DFT results

| Compound | Symmetry | Theory | Remark | Result | measured |
|---|---|---|---|---|---|
| InNi<sub>8</sub>Y<sub>3</sub> | R3m, no. 160 | DFT-r2SCAN | - | mean atoms-in-molecules (AIM) basin volume for Y 14.1 Å3; mean atoms-in-molecules (AIM) basin volume for Ni 14.4 Å3; mean atoms-in-molecules (AIM) basin volume for In 18.2 Å3 | - |
| Mg14SnSb | P-6m2 | DFT-r2SCAN | metallic, and in good metals electrons carry most of the heat | K/G 2.21; compressional wave velocity 5.09 km/s; transverse elastic wave velocity v<sub>t</sub> 2.70 km/s; average speed of sound 3.02 km/s; Debye temperature (Θ<sub>D</sub>) 318 K; theoretical minimum κ<sub>L</sub> 0.73 W/(m K) | - |
| Hf<sub>2</sub>N<sub>2</sub>O | P2/c, no. 13 | r2SCAN + SOC | - | SOC-induced valence-band spin splitting 0.00 meV; valence-band spin-splitting coefficient α 0.00 eV Å; magnitude of the conduction-band spin splitting 0.00 meV; spin-splitting coefficient α<sub>CB</sub> 0.00 eV Å | - |
| Ca<sub>4</sub>Ge<sub>3</sub>Pt<sub>4</sub> | C2/c, no. 15 | DFT-r2SCAN | - | mean atomic volume 20 Å³ per atom | - |
| NbFeCoGa | F-43m | DFT-r2SCAN | - | relative change in magnetic moment per unit volumetric strain, (dM/M)/(dV/V) 2.15; K 176 GPa | - |
| C<sub>44</sub>H<sub>26</sub> | P-1, no. 2 | r2SCAN+rVV10 shifted to the HSE06 gap | - | calculated onset–gap separation (E<sub>onset</sub> − E<sub>gap</sub>) 0.02 eV; photon energy hν at the 10 per micron onset of direct absorption 2.57 eV; direct optical absorption coefficient α at λ = 589 nm 0.00 per μm; ideal solar cell efficiency η (thickness L = 0.5 μm, direct absorption) 13.1 % | - |
| KMgCl3 | Pm-3m | DFT-r2SCAN | - | energy above the convex hull 21 meV per atom; cohesive energy 3.49 eV atom⁻¹; calculated density 2.30 g/cc | KMgCl3 (phase not stated): density 2.2 g/cm³ |
| As<sub>2</sub>BaF<sub>22</sub>Xe<sub>5</sub> | Fmmm, no. 69 | r2SCAN shifted to the HSE06 gap | - | photon energy hν at the 1 per micron onset of direct absorption 5.41 eV; calculated onset–gap separation (E<sub>onset</sub> − E<sub>gap</sub>) 0.79 eV; photon energy hν at the 10 per micron onset of direct absorption 6.61 eV; direct optical absorption coefficient α at λ = 589 nm 0.00 per μm; ideal solar cell efficiency η (thickness L = 0.5 μm, direct absorption) 0.0 % | - |
| FMn<sub>3</sub>O<sub>5</sub> | Pmn2<sub>1</sub>, no. 31 | r2SCAN+U | - | total magnetic moment per atom 1.1 μB/atom | - |
| AgCl<sub>2</sub>Cs | P4/nmm, no. 129 | DFT-HSE06 | - | calculated minimum direct band gap 4.12 eV; calculated E<sub>g</sub> (with SOC) 3.77 eV | AgCl2Cs (Cmcm): optical gap 4.38 eV (powder, indirect, microcrystals grown with NaCl additive (Na/Ag = 0.5), Tauc plot) |
| BiCrPd<sub>14</sub> | P4/mmm, no. 123 | DFT-r2SCAN | - | Cr magnetic moment 3.42 μB | - |
| indium metaphosphate (InP<sub>3</sub>O<sub>9</sub>) | Cc, no. 9 | DFT-r2SCAN | - | elastic tensor component C<sub>11</sub> 114 GPa; elastic tensor component C<sub>12</sub> 37.0 GPa; elastic tensor component C<sub>13</sub> 19.8 GPa; elastic tensor component C<sub>22</sub> 107 GPa; elastic tensor component C<sub>23</sub> 32.5 GPa; elastic tensor component C<sub>33</sub> 71.0 GPa | - |
| Ba3Zn3Al | Cmcm | DFT-r2SCAN | - | dip position in the reflection spectrum 410 nm; dip reflectivity R<sub>dip</sub> 44 % | - |
| CrO<sub>4</sub>Sn | P2<sub>1</sub>/c, no. 14 | DFT-HSE06 | - | calculated electronic band gap 1.7 eV | - |
| GaRhRuV | F-43m, no. 216 | DFT-r2SCAN | - | mean atomic volume 13 Å³ per atom | - |
| GdNiO<sub>2</sub> | C2/m, no. 12 | r2SCAN+U | - | VB1–VB2 splitting in the spin channel of the VBM 0.00 eV | - |